First-principles data

gallium nitride (GaN) in No. 186, Li substituting for Ga at an undissociated basal screw dislocation, Burgers vector 1/3⟨11-20⟩, line along ⟨11-20⟩, core structure: shuffle set, in the middle of a six-membered ring, one defect per 12.7 Å of line by r²SCAN => distance between lithium and its closest atom in the bulk, charge -2 2.03 Å, Löwdin partial charge of Li in the bulk for the -2 charge state 0.78 e